DFT results

Formula, Case, Functional, Remark, O K-edge onset energy relative to that of the same atom in the defect-free cell [eV], Shift in the center of gravity of the O K-edge absorption relative to the same atom without the defect [eV]
amorphous indium-zinc oxide (1:2 In:Zn), "O atom (neighbours Zn at 1.90 Å (which has 4 O), Zn at 1.91 Å (4 O), Zn at 1.92 Å (4 O); 2.16 Å from the defect) at an O vacancy (charge 0; the missing O was bonded to 2 In and 2 Zn; nearest metals Zn at 2.1 Å, Zn at 2.2 Å, In at 2.3 Å, In at 2.6 Å and Zn at 3.3 Å)", LAK with a full core hole on r²SCAN geometries, such values missed their lab check; a learned potential made the glass, -0.56, -0.14
amorphous In-Ga oxide (In:Ga = 2:1), "O atom (neighbours Ga at 1.88 Å (which has 4 O), In at 2.13 Å (5 O), In at 2.23 Å (5 O), In at 2.53 Å (6 O); 1.82 Å from the defect) at an O vacancy (charge +2; the missing O was bonded to 1 In and 2 Ga; nearest metals Ga at 2.1 Å, Ga at 2.2 Å, In at 2.3 Å, Ga at 3.2 Å and In at 3.5 Å)", r²SCAN with a full core hole, such values missed their lab check; a learned potential made the glass, 0.50, -0.43
amorphous oxide with a metal composition of In:Ga:Zn = 1:2:1, "O atom (of a hydroxyl; neighbours Zn at 2.06 Å (which has 4 O), In at 2.20 Å (6 O), In at 2.32 Å (6 O); H at 0.983 Å; 0.98 Å from the defect) at interstitial H (charge +1; as a hydroxyl; nearest metals Zn at 2.4 Å, Ga at 2.4 Å, In at 2.6 Å, In at 2.6 Å and In at 2.7 Å)", r²SCAN with half a core hole, such values missed their lab check; a learned potential made the glass, 2.32, 1.41
amorphous gallium-zinc oxide (5:1 Ga:Zn), "O atom (neighbours Ga at 1.88 Å (which has 4 O), Ga at 1.90 Å (5 O), Ga at 1.91 Å (4 O); 2.16 Å from the defect) at an O vacancy (charge +2; the missing O was bonded to 2 Ga and 1 Zn; nearest metals Ga at 2.1 Å, Ga at 2.5 Å, Zn at 2.6 Å, Ga at 2.9 Å and Ga at 3.3 Å)", r²SCAN with half a core hole, such values missed their lab check; a learned potential made the glass; includes a lasting rearrangement of the glass, 0.72, -0.37
amorphous In-Ga-Zn oxide (In:Ga:Zn = 2:3:1), "O atom (neighbours Ga at 2.02 Å (which has 5 O), In at 2.11 Å (4 O), In at 2.14 Å (5 O); 2.54 Å from the defect) at an O vacancy (charge 0; the missing O was bonded to 2 In and 2 Ga; nearest metals Ga at 1.6 Å, In at 2.0 Å, In at 2.2 Å, Ga at 2.2 Å and Zn at 3.5 Å)", r²SCAN with half a core hole, such values missed their lab check; a learned potential made the glass, -0.33, -0.10
amorphous In-Ga oxide (In:Ga = 1:2), "O atom (neighbours Ga at 1.91 Å (which has 4 O), Ga at 1.92 Å (5 O), In at 2.18 Å (6 O); 3.41 Å from the defect) at an O vacancy (charge +2; the missing O was bonded to 4 In; nearest metals In at 2.0 Å, In at 2.2 Å, In at 2.5 Å, Ga at 3.2 Å and In at 3.5 Å)", r²SCAN with a full core hole, such values missed their lab check; a learned potential made the glass; includes a lasting rearrangement of the glass, -0.23, -0.24
amorphous oxide with a metal composition of In:Ga:Zn = 1:3:2, "O atom (neighbours Ga at 1.84 Å (which has 4 O), Zn at 1.90 Å (4 O), Zn at 1.91 Å (4 O); 3.25 Å from the defect) at an O vacancy (charge 0; the missing O was bonded to 2 In and 1 Ga; nearest metals In at 1.3 Å, In at 1.8 Å, Ga at 2.9 Å, Zn at 3.3 Å and Zn at 3.5 Å)", LAK with a full core hole on r²SCAN geometries, such values missed their lab check; a learned potential made the glass, -0.31, 0.11
amorphous gallium-zinc oxide (1:1 Ga:Zn), "O atom (of a hydroxyl; neighbours Ga at 1.90 Å (which has 5 O), Zn at 2.02 Å (4 O); H at 0.973 Å; 0.97 Å from the defect) at interstitial H (charge +1; as a hydroxyl; nearest metals Ga at 2.4 Å, Ga at 2.4 Å, Zn at 2.5 Å, Zn at 2.6 Å and Zn at 2.9 Å)", LAK with a full core hole on r²SCAN geometries, such values missed their lab check; a learned potential made the glass, 1.73, 0.65
amorphous oxide with a metal composition of In:Ga:Zn = 10:1:1, "O atom (neighbours In at 2.07 Å (which has 5 O), In at 2.18 Å (6 O), In at 2.18 Å (6 O); 1.93 Å from the defect) at an O vacancy (charge +2; the missing O was bonded to 4 In; nearest metals In at 2.1 Å, In at 2.2 Å, In at 2.5 Å, In at 2.7 Å and In at 3.0 Å)", r²SCAN with half a core hole, such values missed their lab check; a learned potential made the glass; includes a lasting rearrangement of the glass, -0.46, -0.04
amorphous gallium-zinc oxide (2:1 Ga:Zn), "O atom (neighbours Ga at 1.88 Å (which has 4 O), Ga at 1.88 Å (4 O), Ga at 2.03 Å (5 O); 3.34 Å from the defect) at an O vacancy (charge 0; the missing O was bonded to 2 Ga and 2 Zn; nearest metals Zn at 2.1 Å, Ga at 2.2 Å, Ga at 2.2 Å, Zn at 2.3 Å and Ga at 3.5 Å)", r²SCAN with half a core hole, such values missed their lab check; a learned potential made the glass, -0.50, 0.39
amorphous indium-gallium oxide (1:1 In:Ga), "O atom (neighbours Ga at 1.99 Å (which has 5 O), In at 2.15 Å (5 O), In at 2.18 Å (6 O), In at 2.45 Å (5 O); 2.8 Å from the defect) at an O vacancy (charge +2; the missing O was bonded to 3 In; nearest metals In at 2.7 Å, In at 2.7 Å, Ga at 2.8 Å, In at 2.9 Å and In at 3.2 Å)", r²SCAN with a full core hole, such values missed their lab check; a learned potential made the glass, -0.07, -0.13
amorphous indium-gallium oxide (3:1 In:Ga), "O atom (neighbours Ga at 1.91 Å (which has 4 O), Ga at 2.06 Å (5 O), In at 2.24 Å (6 O), In at 2.30 Å (5 O); 2.44 Å from the defect) at an O vacancy (charge 0; the missing O was bonded to 2 In and 1 Ga; nearest metals In at 1.9 Å, In at 2.1 Å, Ga at 2.1 Å, In at 3.4 Å and In at 3.5 Å)", r²SCAN with half a core hole, such values missed their lab check; a learned potential made the glass; it may ionize in a larger cell, -0.64, -0.32
amorphous gallium-zinc oxide (1:5 Ga:Zn), "O atom (neighbours Zn at 1.96 Å (which has 4 O), Zn at 1.97 Å (3 O), Zn at 2.05 Å (4 O), Zn at 2.09 Å (4 O); 2.95 Å from the defect) at an O vacancy (charge 0; the missing O was bonded to 2 Ga and 1 Zn; nearest metals Ga at 1.6 Å, Ga at 1.8 Å, Zn at 2.5 Å, Zn at 3.0 Å and Zn at 3.4 Å)", r²SCAN with a full core hole, such values missed their lab check; a learned potential made the glass, -0.13, -0.01
amorphous oxide with a metal composition of In:Ga:Zn = 1:1:2, "O atom (of a hydroxyl; neighbours Zn at 2.09 Å (which has 4 O), In at 2.16 Å (6 O), In at 2.32 Å (5 O); H at 0.995 Å; 1.0 Å from the defect) at interstitial H (charge +1; as a hydroxyl; nearest metals Zn at 2.5 Å, Zn at 2.5 Å, In at 2.7 Å, In at 2.7 Å and In at 2.7 Å)", r²SCAN with half a core hole, such values missed their lab check; a learned potential made the glass; includes a lasting rearrangement of the glass, 1.68, 1.29
amorphous phase of InGaZnO4 (3 K/ps quench), "O atom (neighbours Ga at 2.11 Å (which has 5 O), In at 2.16 Å (5 O), In at 2.18 Å (5 O), In at 2.20 Å (6 O); 3.09 Å from the defect) at an O vacancy (charge +2; the missing O was bonded to 1 Ga and 2 Zn; nearest metals Zn at 2.1 Å, Ga at 2.1 Å, Zn at 2.9 Å, In at 2.9 Å and Ga at 3.1 Å)", r²SCAN with half a core hole, such values missed their lab check; a learned potential made the glass; includes a lasting rearrangement of the glass, -0.70, -0.04
amorphous indium-zinc oxide (5:1 In:Zn), "O atom (of a hydroxyl; neighbours Zn at 1.98 Å (which has 4 O), Zn at 2.12 Å (5 O), In at 2.21 Å (6 O); H at 1.026 Å; 1.03 Å from the defect) at interstitial H (charge +1; as a hydroxyl; nearest metals Zn at 2.5 Å, Zn at 2.5 Å, In at 2.7 Å, In at 2.7 Å and In at 2.8 Å)", r²SCAN with half a core hole, such values missed their lab check; a learned potential made the glass, 2.25, 1.85
amorphous In-Ga-Zn oxide (In:Ga:Zn = 2:1:1), "O atom (of a hydroxyl; neighbours Ga at 1.89 Å (which has 4 O), Zn at 2.17 Å (5 O), In at 2.19 Å (5 O); H at 1.012 Å; 1.01 Å from the defect) at interstitial H (charge +1; as a hydroxyl; nearest metals Ga at 2.5 Å, In at 2.6 Å, In at 2.6 Å, Zn at 2.8 Å and In at 2.9 Å)", LAK with a full core hole on r²SCAN geometries, such values missed their lab check; a learned potential made the glass, 2.20, 1.32